Within optB88-vdW//rev-vdW-DF2, the H-loss step CH₃CH₂CH₂CH₂* → CH₃CH₂CH₂CH* + H* on the ScSi(010) slab (Sc/Si-terminated, bulk cell edges c < a < b) (remark: not checked against measurements) is found to have a reaction energy for separately adsorbed reactants and products of 0.70 eV.
An O atom (bonded to 2 In and 1 Ga; 2.85 Å from the defect) at an O vacancy with one H 2.3 Å away (charge -1; as H on metal; the missing O was bonded to 1 In and 3 Ga; the metals nearest to the vacant site are Ga at 1.6 Å, Ga at 1.7 Å, Ga at 2.3 Å, In at 2.7 Å and Ga at 3.3 Å) in a-In-Ga-O (cation ratio In:Ga = 1:2) was studied in r2SCAN (remark: not checked against measurements; a learned potential made the glass; metals trap two of the electrons, and in HSE06 such forms are almost never as stable as charge +1; without the cell's charged background, about 0.2 eV higher per unit of positive charge; with the core hole its sign may differ), where its initial-state O 1s core-level binding energy shift relative to the O average in the defect-free film equals -0.72 eV and its O 1s binding energy shift in the initial-state approximation, relative to the same atom without the defect equals -0.11 eV.
Within TASK, an O vacancy near the a-Al₂O₃/monolayer-WSe₂ interface (1.7 Å into the a-Al₂O₃ from interface 1) (remark: one site in one model; a lower structure may be missing; the same calculation in HSE06 missed its lab check) is found to have a CTL (+2/0) referenced to the VBM of single-layer WSe₂ of 0.26 eV.
Within r2SCAN, the 12 non-hydroxyl O atoms (those within 4 Å of the defect) at interstitial H (charge +1; as a hydroxyl; nearest metals Ga at 2.5 Å, Ga at 2.5 Å, In at 2.8 Å, In at 2.8 Å and Ga at 3.2 Å) in glassy InGaZnO₄ (remark: not checked against measurements; a learned potential made the glass; includes a lasting rearrangement of the glass; without the cell's charged background, about 0.2 eV higher per unit of positive charge) is found to have a site-averaged initial-state O 1s CLBE shift relative to the same sites without the defect of -0.05 eV.
An O atom (bonded to 1 Si at 1.59 Å and 1 Ga at 1.80 Å with an angle of 126°; 4.1 Å from the defect's centre; 0.9 Å into the amorphous SiO2 from the interface at the Ga face (0001) of GaN) at an N vacancy with added O (charge 0; spin moment 1 μB; 1.4 Å into the GaN from the interface at the Ga face (0001) of GaN) in a stack of GaN with SiO₂ films on its polar faces was studied in HSE06 ΔSCF (remark: atoms' shifts narrowly missed their lab check; one small model of the interface; the mean of any spin-split line), where its O 1s core-level shift relative to the same atom in the defect-free structure equals -0.91 eV.
gaseous Pt(CO)2(PMe3) (name: dicarbonyl(trimethylphosphine)platinum) was studied in r2SCAN-D4//ωB97X-D3(BJ) (remark: not checked against measurements), where its first vertical ionization energy equals 7.69 eV, its adiabatic ionization energy equals 6.96 eV, its EA_v equals 0.55 eV, its EA_adiab equals 0.79 eV and its VDE of the anion equals 0.85 eV.
Within rev-vdW-DF2, the sublimation 1/2 Hf2(C8H14NO2)2(OiPr)6(s) → HfC17H35NO5(g) (C8H14NO2 has SMILES COCCN=C(C)C=C(C)[O-]) (hypothetical molecular crystal isostructural with the Zr analogue, space group P1̄, 1 f.u. per primitive cell) (remark: this method missed its lab check on differences between like compounds; probably too high, as the crystal has no thermal expansion or disorder) is found to have an entropy change from crystal to vapour at 298 K and a pressure of 1 bar of 314 J/(mol K).
the reaction of the HF₂⁻ anion with Si(OSiH₃)(OH)₂–OSiH₃ (model compound for SiO₂) that cleaves the Si–O linkage in water (explicit solvation by 6 further H2O, 1 mol dm⁻³ etchant, by an associative mechanism) was studied in r2SCAN-D4/SMD//B3LYP-D4 (remark: this method missed its lab check; the change with temperature is unreliable), where its base-10 logarithm of the per-bond Eyring rate in s⁻¹ at 80 °C and an etchant concentration of 1 mol L⁻¹ equals 5.9.